Computed values

Zn<sub>2</sub>MgS<sub>3</sub> (Cmc2<sub>1</sub>) by GW (G0W0 from PBE) => calculated min. direct gap 3.901 eV
GdP (Fm-3m), (110) surface, 10.0 Å film by DFT (r2SCAN) => DOS within ~0.2 eV of E<sub>F</sub> 0.192 states/eV per atom, largest local magnetic moment (spin contribution) 6.815 μ_B
Ti3TaC2 (P63/mmc), N substituting for C, 1 in 16 by DFT (r2SCAN) => DOS within ~0.4 eV of E<sub>F</sub> 0.583 states/eV per atom
Co<sub>9</sub>Fe (P-6m2) by DFT (r2SCAN) => DOS within ~0.4 eV of E<sub>F</sub> 0.787 states/eV per atom, spin polarization P close to the Fermi level -67.98 %, largest local magnetic moment (spin contribution) 2.845 μ_B
Cs2PdH2 (Pnnm), (001) surface, 8.1 Å film by hybrid DFT (HSE06) => ionization potential (IP) 3.24 eV
TiNbCo4 (C2/m) by SOGGA => DOS within ~0.4 eV of E<sub>F</sub> 1.427 states/eV per atom
NbTe<sub>4</sub> (C2/c), point defect Cd<sub>Nb</sub>, 1 out of 6 by BLYP (remark: doubtful: it includes the strain energy of another functional's geometry) => substitution energy 1.97 eV
Al<sub>3</sub>Sb<sub>2</sub>As (Cmcm) by DFT (LDA) (remark: doubtful: it includes the strain energy of another functional's geometry) => E<sub>form</sub> -0.09 eV/atom
MnLiO<sub>4</sub> (Cmcm) by DD-PBE0 => calculated width of the largest electronic gap close to E<sub>F</sub> 4.051 eV, calculated energy separation between the highest filled and lowest empty states 4.051 eV
ZnZrY (Cmcm), point defect Sc<sub>Zr</sub>, 1 out of 12 by DFT (r2SCAN) => DOS within ~0.4 eV of E<sub>F</sub> 0.807 states/eV per atom
SnMgLi<sub>2</sub>Se<sub>4</sub> (Pc) by DFT-PBEsol => hole effective mass m<sub>h</sub>* harmonically averaged over directions 0.554 m0
FeK<sub>2</sub>GeTe<sub>4</sub> (I-42m), point defect V<sub>K</sub><sup>×</sup>, 32-atom host supercell by DFT-PBEsol => calculated width of the largest electronic gap close to E<sub>F</sub> 0.206 eV
Al<sub>2</sub>ZnO<sub>4</sub> spinel (Fd-3m), point defect Cr<sub>Al</sub>, 1 out of 8 by hybrid DFT (HSE06) => substitution energy 1.96 eV
AgAu<sub>5</sub> (Cmmm), point defect Cu<sub>Ag</sub>, 1 out of 6 by DFT-PBEsol (remark: doubtful) => DOS within ~0.4 eV of E<sub>F</sub> 0.270 states/eV per atom
antiperovskite SnSr<sub>3</sub>O (Pm-3m) by DFT-PBEsol (remark: doubtful) => G<sub>H</sub> 38.98 GPa, VRH-averaged elastic modulus E 92.30 GPa, ν (Hill average) 0.184, longitudinal sound speed in the polycrystalline material 4.499 km s⁻¹, transverse sound velocity v<sub>t</sub> of the polycrystalline aggregate 2.800 km s⁻¹, Θ<sub>D</sub> (elastic) 308.0 K
TiSi<sub>2</sub>C<sub>3</sub> (P3m1) by sX-LDA => calculated E<sub>g</sub> 1.64 eV
CaMg5Cu2 (Immm) by HSE12s => calculated E<sub>g</sub> 0.00 eV
TcCa<sub>2</sub>LiH<sub>6</sub> (Fm-3m), point defect Mo<sub>Tc</sub>, 1 out of 4 by DFT (r2SCAN) => lattice parameter a 7.335 Å, ⟨d<sub>NN</sub>⟩ (dopant site, 6-fold coordination) 1.837 Å, relative change in mean atomic volume 1.482 %
GeBi<sub>2</sub>S<sub>4</sub> (R-3m), nanosheet, number of layers: 1 by rVV10 => m<sub>e</sub>* 0.16 m0
Mo<sub>2</sub>V<sub>3</sub>Hf<sub>2</sub> (C2/m) by DFT-PBEsol => average volume per atom 15.7 Å3/atom
AuBa<sub>2</sub>Te<sub>2</sub>F<sub>2</sub> (P-4m2), point defect Sb<sub>Te</sub>, 1 out of 8 by PET-MAD-S 1.6 (machine-learned potential) => substitution energy 1.05 eV
MgCu3Zn2 (P63/mmc), (10-10) surface, 10.8 Å film by HSE03 (remark: doubtful: it includes the strain energy of another functional's geometry) => specific surface energy 1.41 J m⁻²
rock salt InAs(0 0 1) surface (Fm-3m), d<sub>slab</sub> = 11.3 Å by hybrid DFT (HSE06) => WF 4.70 eV; vs observed: InAs (zincblende, F-43m): work function = 4.55 eV
Mg2SSe (I-42d), (110) surface, 10.2 Å film by hybrid DFT (HSE06) => ionization potential (IP) 6.79 eV